| Compound | Case | Theory | Remark | Result |
|---|---|---|---|---|
| fragmentation of surface-bound Mo(NH)(CO)4 into surface-bound Mo(CO)4 and NH on the (001) face of beta-Mo2N terminated by molybdenum and nitrogen | - | harmonic transition-state theory on RPBE//rev-vdW-DF2 | - | base-10 logarithm of the forward reaction rate constant in s⁻¹ at 200 °C 6.8; base-10 logarithm of the forward reaction rate constant in s⁻¹ at 300 °C 8.0; base-10 logarithm of the forward reaction rate constant in s⁻¹ at 400 °C 8.8 |
| TiN(100) surface carrying 8.4 adsorbed chlorine atoms per nm², with no adsorbates beforehand | removal of one surface atom as TiCl4(g), surface unit cell of 0.71 nm² | RPBE//r2SCAN+rVV10 | not checked against measurements; an upper bound | E_removal (easiest site found, any ligands from the surface) 0.54 eV |
| single interstitial K atom in a-LaAlO3 | defect charge +1, EF at mid-gap, mean over cells (lowest-energy site in each) | HSE06 on r2SCAN geometries | not checked against measurements; a learned potential made the glass | dissolution energy with respect to a free K atom -1.55 eV |
| SiCl2 adsorbed on Si-terminated C49-TiSi2(021) (axes a < c < b) | - | rev-vdW-DF2 | - | d_min(Si_ads-Si_surf) 2.39 angstrom; maximum Cl-Si bond length within the adsorbate 2.10 angstrom |
| gas-phase reaction SiH3(NsBu2) + NH3 → SiH3(NH2) + HNsBu2 | - | transition-state theory on ωB97M-V//PBE0-D3(BJ) | not checked against measurements; the barrier from the reactants' complex may be much higher | log10 of the reaction frequency per molecule (s⁻¹) in 100 Pa of co-reactant at 200 °C -12.0; log10 of the reaction frequency per molecule (s⁻¹) in 100 Pa of co-reactant at 300 °C -9.6; log10 of the reaction frequency per molecule (s⁻¹) in 100 Pa of co-reactant at 400 °C -7.9 |
| Pt_6 cluster on the clean GaN(10-10) surface | non-reacted adsorption configuration | r2SCAN+rVV10 | this method missed its lab check; a larger cell may hold a lower, longer shape | energy of the heaped or upright form less the flat-lying form -0.14 eV |
| free-standing puckered SnS ML with S at one Sn site | - | dielectric-dependent range-separated hybrid r2SCAN | the same atoms are lower as another defect; an unsure charge correction; such values missed their lab check | (0/2-) charge transition level above the VBM 1.45 eV; (0/2-) charge transition level below the CBM 1.64 eV; (0/-2) charge transition level relative to the vacuum level -4.22 eV |
| fluorite PtAl2(110) slab carrying one C adatom per surface supercell | A = 148 Å² per surface cell | PBEsol with spin–orbit coupling + Boltzmann transport | the same calculation in r2SCAN missed its lab check on pure metals | 1 - p (0 for a specular surface) 0.645; thickness-normalized surface resistivity contribution, Δρ·t per surface, thick film, current-direction average 9.96 μΩ cm nm; excess resistivity × film thickness per surface, thick-film limit, for current flow along [1-10] 10.13 μΩ cm nm; excess resistivity × film thickness per surface, thick-film limit, for current flow along [001] 9.78 μΩ cm nm; diffuse electron scattering cross section per defect 44.7 Å²; surface-defect resistivity increase times thickness, referred to the clean surface, per 1 nm⁻² of defects 6.90 μΩ cm nm |